WTiHfSi6 [P2, no. 3] was studied in r²SCAN, where its ⟨d⟩ from the Hf site to its 10 NNs equals 2.709 Å.